First-principles data

DFT (r2SCAN) predicts that a neutral Si vacancy (site 5 of 9) in GeSi9 (space group Cm) (30-atom cell, Si-rich) (remark: doubtful) has a defect formation energy of 3.90 eV.
MACE-MPA-0 (machine-learned potential) gives the (311) surface of fluorite-type LaH2 (space group Fm-3m) (10.1 Å film) a surface energy of 1.13 J/m2.
DFT-PBE predicts that the (010) surface plane of orthorhombic WNbSi<sub>4</sub> (space group Cmmm, #65) (12.1 Å thick film) has a work function of 4.30 eV.
SevenNet-l3i5 (machine-learned potential) gives tetragonal FeRuCe<sub>2</sub>Si<sub>2</sub> (space group P-4m2, #115) a volume of 19.0 Å³/atom.
DFT-PBE predicts that a chlorine atom occupying a tellurium lattice site (Cl<sub>Te</sub>) (next to 2 Bi and 1 Sb) in a sheet of BiSbTe<sub>3</sub> (site fraction 1/12) (remark: doubtful) has a work function of 4.51 eV.
DFT (r2SCAN) gives a magnesium atom occupying an indium lattice site (Mg<sub>In</sub>) in trigonal InSc<sub>2</sub>N<sub>3</sub> (space group P-3m1, #164) (site fraction 1/8) a substitution energy of -1.14 eV.
PBE+D3(BJ) predicts that a chlorine atom occupying a selenium lattice site (Cl<sub>Se</sub>) in trigonal Mo<sub>2</sub>W<sub>2</sub>S<sub>7</sub>Se (space group P3m1, #156) (site fraction 1/4) has a lattice constant a of 3.160 Å, a lattice constant c of 24.36 Å, a mean distance from the doped site to its 3 nearest neighbours of 2.498 Å and a change in volume per atom of -0.436 %.
DFT (LDA) predicts that a freestanding sheet of rhombohedral ScSbSe<sub>2</sub>Te (space group R3m, #160) (1-layer) (remark: doubtful) has an ionization energy of 4.87 eV.